{"formula": "amorphous SiO2 with an areal fluorine density of 4.1 atoms/nm²", "case": "etch step (*O)2SiF2 + FNO(g) → (*O)SiF3 + *ONO (FNO breaking the Si-O back bond; once the site has reacted with 1 HF), at the Si that starts bonded to F at 1.56, F at 1.57, O at 1.60 and O at 1.60 Å, whose 1.60 Å bond breaks, 1.45 nm² cell", "xc": "HSE06-D3(BJ)//r2SCAN+rVV10", "remark": "one edge is a state of the slab's back; one patch of a glass that a learned potential made; one site of one small amorphous model; the surface is metastable, as it has a lower form", "calculated Eg of the thin slab before reaction, surface states included [eV]": 7.67, "slab HOMO energy vs. vacuum before the reaction step [eV]": -9.83, "pre-reaction lowest unoccupied energy level of the slab with respect to vacuum [eV]": -2.16, "calculated gap between the highest occupied and lowest unoccupied levels of the thin slab with adsorbed products, including surface states [eV]": 4.79}
{"formula": "amorphous Si3N4 with 4.3 NH2 and 4.3 NH per nm²", "case": "etch step (*N)2SiF2 + HF(g) → (*N)SiF3 + *NH (HF breaking the Si-N back bond; once the site has reacted with 1 HF), at the Si that starts bonded to F at 1.59, F at 1.60, N at 1.72 and N at 1.73 Å, whose 1.72 Å bond breaks, 1.16 nm² cell", "xc": "HSE06-D3(BJ)//r2SCAN+rVV10", "remark": "its edge-sharing tetrahedra may be unusually reactive; one patch of a glass that a learned potential made; one site of one small amorphous model; the surface is metastable, as it has a lower form", "calculated gap between the highest occupied and lowest unoccupied levels of the thin slab with adsorbed products, including surface states [eV]": 4.62}
{"formula": "pristine amorphous Al2O3", "case": "etch step COF2(g) → COF (on 1 Al and 1 O) + F (on 1 Al), with the surface's O-Al parted (COF2 breaking its C-F bond), 1.11 nm² cell", "xc": "HSE06-D3(BJ)//r2SCAN+rVV10", "remark": "one patch of a glass that a learned potential made; the saddle covers only a later part of the step", "calculated thin-slab energy gap at the reaction saddle point, taking surface states into account [eV]": 5.49}
{"formula": "(110)-oriented germanium in which every top surface atom carries one H atom", "case": "etch step (*Ge)(*GeH)2GeH + H(g) → Ge-H-Ge, with the radical bridging the two atoms whose bond has parted (H• breaking the Ge-Ge chain bond), 1.36 nm² cell", "xc": "HSE06-D3(BJ)//r2SCAN+rVV10", "remark": "its k-points omit Γ, so the gap may be too wide", "calculated Eg of the thin slab before reaction, surface states included [eV]": 2.47, "slab HOMO energy vs. vacuum before the reaction step [eV]": -5.13, "pre-reaction lowest unoccupied energy level of the slab with respect to vacuum [eV]": -2.66, "calculated Eg (thin slab with surface states, after the step, any gaseous product desorbed) [eV]": 1.04, "E_HOMO − E_vac of the slab (after the step, any gaseous product desorbed) [eV]": -4.33, "vacuum-aligned lowest unoccupied level of the product slab, free of gaseous products [eV]": -3.28}